(100) MgCd2S3 surface (Cmc2_1, No. 36), terminated by CdS over MgS | DFT (r2SCAN) | tensile surface stress averaged over directions: 0.1 N/m